DFT results

Si₃H₈* → SiH₃SiHSiH₃* + H* on NiSi(111) (Ni/Si-terminated) with 0.6 nm⁻² of preadsorbed 1,4-diisopropyl-1,4-diazabutadiene (1.54 nm² cell, iPr-dad: 1,4-diisopropyl-1,4-diazabutadiene) was studied in r2SCAN+rVV10//rev-vdW-DF2 (remark: the same calculation in rev-vdW-DF2 missed its lab check on clean surfaces' barriers; getting through the layer probably has a higher barrier; no saddle, as the path falls straight to the products; the top lies below the separated reactants or products), where its energy of the highest point on the proposed reaction path with respect to the isolated adsorbed products equals 1.32 eV and its energy of the highest point on the proposed path relative to the gas-phase reactant equals -0.89 eV.
Within rev-vdW-DF2, the elementary step SiHCl₃* → SiHCl₂* + Cl* on the Si termination of tetragonal MoSi₂(112) at 19.4 nm⁻² Mo precoverage (simulation cell of 1.24 nm² in the surface plane) (remark: this method missed its lab check on clean surfaces' barriers; the surface itself rearranges; the layer rearranges into a lower form than its reference; a pose with a barely broken bond is lower; an adsorbed state may be short-lived; no saddle was found on the path; further bonds break past the saddle) is found to have an energy of the highest point on the proposed reaction path with respect to the isolated adsorbed products of 3.72 eV.